{"formula": "sapphire (Al2O3)", "case": "magnesium-magnesium pair (Mg_Al–Mg_Al), charge +1, spin 3/2, about C1 symmetry, nucleus: Mg with 6 O at 1.94 to 2.18 Å, part of the defect, 1.99 Å from the atom with the most spin", "xc": "DD-PBE0 on HSE06 geometries", "remark": "the ground state is unsure", "quadrupole coupling eQVzz/h of ²⁵Mg [MHz]": 12.7, "net spin on the atom (in its Voronoi cell) [electrons]": 0.005}
{"formula": "amorphous SiO2 surface bearing 4.1 OH per square nanometer", "case": "etch step (*O)2SiF2 + H(g) → (*O)SiHF2 + *O• (H• breaking the Si-O back bond, from the Si side; once the site has reacted with 1 HF), at a site with one Si that starts bonded to F at 1.57, F at 1.58, O at 1.60 and O at 1.61 Å, whose 1.61 Å bond breaks, 1.45 nm² cell", "xc": "r2SCAN+rVV10", "remark": "one patch of a glass that a learned potential made; one site of one small amorphous model; the saddle may be that of another motion; the surface is metastable, as it has a lower form", "zero-point correction to the activation barrier (from the adsorbed state) [eV]": 0.13, "zero-point correction to the transition-state energy (relative to the separated reactants) [eV]": 0.18}
{"formula": "V2AlC", "sg": "P6_3/mmc", "case": "hafnium dopant on a vanadium site (Hf_V)", "xc": "DFT-r2SCAN", "magnetic moment of Hf [μB]": 0, "relaxation volume [Å³]": 9.1, "shortest Hf-C distance [Å]": 2.17, "shortest Hf-Al distance [Å]": 2.75}
{"formula": "adsorbate-free Ru(0001)", "case": "band of the skeletal bend at CH bonded to two C and Ru (mixed with the Ru-C stretch of CH bonded to two C and Ru; the lower in wavenumber of 2 such; 2 modes per cell) at the reacting site before the step C5H5* + H* → CpH (earlier: CpH dissociates at a bond to H), 1.0 nm² cell", "xc": "r2SCAN+rVV10", "remark": "not checked against measurements", "infrared intensity (per cell, field normal to the surface) [km/mol]": 0.1}
{"formula": "the reaction CH3CH2I* → CH2CH2I* + H* on Rh(111) precovered with 1.9 acac per nm²", "case": "1.57 nm² cell, acac: acetylacetonate", "xc": "RPBE//rev-vdW-DF2", "remark": "the reactant is unbound in this method, so this means little", "activation barrier from the adsorbed reactant [eV]": 1.21}
{"formula": "second transition state in the aqueous cleavage of the Si-N bond of SiCl(OH)2-NHSiH3 (a cluster model of nitride with leftover Cl) by HF with HCl", "case": "3 further explicit waters, etchant at 1 mol/L, its parts already together, associative path; at this point: Si-N breaks", "xc": "ωB97M-V/SMD//B3LYP-D4", "Si-N Wiberg bond order (bond to the leaving group)": 0.17, "intrinsic atomic orbital charge on the central Si [e]": 1.79, "intrinsic atomic orbital charge on the leaving N [e]": -1.00}
{"formula": "a free-standing (001) film of 6 cation layers cut from tetragonal (P42/nmc) Hf0.5Zr0.5O2", "case": "indexed on a 3.6 × 3.6 × 5.2 Å cell, Hf and Zr in alternate planes, at +1.5% biaxial strain, bare", "xc": "PBEsol on r2SCAN+rVV10 geometries", "remark": "not checked against measurements", "energy of the equally strained crystal that it was cut from relative to the bulk monoclinic (P21/c) phase without strain [meV per cation]": 138.0}
{"formula": "a shorted capacitor of polar (Pca21) Hf0.5Zr0.5O2 (001) between Mo(110) electrodes", "case": "8 cation planes thick, ordered alloy, bcc Mo strained to fit the film, abrupt single-domain model, polarization counted from cubic fluorite, with Ti in place of the metal of the electrode's first plane at its top interface, polarized toward the top interface", "xc": "LDA on r2SCAN+rVV10 geometries", "remark": "not checked against measurements; a band edge is near the Fermi level in r2SCAN+rVV10, so carriers may spill into the film; electrons in the film probably pin an interface's barrier", "shift of the top interface's electron barrier from the unmodified interface's [eV]": -0.96}
{"formula": "β-Si3N4(0001) with 6.0 NH2/nm² and 6.0 NH/nm²", "case": "band of the Si-N stretch of NH2 bonded to Hf and Si (one mode per cell) at the reacting site after the step N-Hf(NH2)(NEtMe)2* + NH3 → N-Hf(NH2)2(NEtMe)* + HNEtMe (earlier: Hf(NEtMe)4 binds at N-H and loses NEtMe as HNEtMe, then NH3 replaces the grafted group's NEtMe with NH2, releasing HNEtMe), 1.5 nm² cell", "xc": "DFT-PBEsol", "remark": "not checked against measurements; the product may have lower forms", "infrared intensity (per cell, field normal to the surface) [km/mol]": 34}
{"formula": "Ge(110) with a single hydrogen atom chemisorbed on each first-layer germanium atom", "case": "etch step (*Ge)(*GeH)GeF2 → the surface without it + GeF2(g) (GeF2 leaving; once the site has reacted with 1 HF), 1.36 nm² cell", "xc": "transition-state theory on RPBE//r2SCAN+rVV10", "remark": "r2SCAN+rVV10 missed its lab check on barriers", "log10 of the rate constant of crossing the barrier in s⁻¹ (25 °C)": -4.9, "log10 of the rate constant of crossing the barrier in s⁻¹ (250 °C)": 3.2, "log10 of the rate constant of crossing the barrier in s⁻¹ (600 °C)": 7.6}
{"formula": "fluorinated anatase TiO2(101), with 10.3 F per nm²", "case": "reaction Ti* + 4 F* + 3 SiH4(g) → Ti vacancy + TiH3F(g) + 3 SiH3F(g) at a top Ti atom (originally bonded to 4 O and 2 F), 1.16 nm² cell", "xc": "ωB97M-V//r2SCAN+rVV10", "remark": "r2SCAN+rVV10 missed its lab check on which materials etch", "overall reaction energy per atom removed [eV]": 6.37}
{"formula": "indium interstitial near the heterointerface of an amorphous Al2O3 film on amorphous InGaZn4O7", "case": "1.6 Å into the amorphous InGaZn4O7 from interface 2, bonded to 5 O at charge +3, bonded to 4 O + 1 Zn at charge +1", "xc": "HISS", "remark": "one site in one model; shallow levels aren't counted; includes a wider rearrangement of the stack; the defect moves or rebonds away from this site; its depth differs with its charge", "stable charge with the Fermi level at the VBM of amorphous InGaZn4O7 [e]": 3, "stable charge with the Fermi level at the CBM of amorphous InGaZn4O7 [e]": 1}
{"formula": "4H-SiC", "sg": "P63mc", "case": "S on C's site next to interstitial O, 4H polytype, charge +1, spin 1/2, on the quasi-cubic site of C, about C1 symmetry, nucleus: Si with 1 O at 1.78 Å and 4 C at 1.90 to 1.95 Å, 1.9 Å from the atom with the most spin", "xc": "r2SCAN on HSE06 geometries", "remark": "this charge is never the stable one", "net spin on the atom (in its Voronoi cell) [electrons]": -0.009}
{"formula": "C adatom with one dangling bond and three Si back-bonds, positioned over a second-layer C, near the 4H-SiC/SiO2 interface on the polar faces", "case": "0.5 Å into the amorphous SiO2 from interface 1, the Si face, (0001), of 4H-SiC against SiO2, total charge +1, reaction: among the atoms of C-H + H on an anion, a step that breaks C-H and C-H and forms C-C, Si-C and H-H", "xc": "r2SCAN + harmonic transition-state theory", "remark": "one path at one site in one model; a more direct path may be much lower; more than one step, with one saddle converged; only H's modes are counted, with one too many at the saddle; no tunnelling; the same calculation in HSE06 missed its lab check", "kinetic isotope effect on the forward rate, hydrogen over deuterium (at 125 °C)": 4.2, "kinetic isotope effect on the forward rate, hydrogen over deuterium (at 400 °C)": 2.0, "kinetic isotope effect on the reverse rate, hydrogen over deuterium (at 125 °C)": 1.3, "kinetic isotope effect on the reverse rate, hydrogen over deuterium (at 400 °C)": 1.3}
{"formula": "Si-I", "case": "gold-indium pair (Au_Si–In_Si), charge 0, spin 1, about C3v symmetry, nucleus: In with 3 Si at 2.54 Å and 1 Au at 2.75 Å, part of the defect, 2.75 Å from the atom with the most spin", "xc": "PBEsol on HSE06 geometries", "remark": "the ground state is unsure; the isotropic part lacks core polarization", "isotropic ¹¹⁵In hyperfine coupling a [MHz]": -34.2, "axial ¹¹⁵In hyperfine coupling b (A∥ = a + 2b) [MHz]": -5.01}
{"formula": "tmm adsorbed on Al/Cu-terminated η2-CuAl(001) (axes b < c < a)", "case": "tmm: trimethylenemethane", "xc": "rev-vdW-DF2", "shortest bond from adsorbate C to surface Al [Å]": 2.10, "longest C-C bond length within the adsorbate [Å]": 1.45}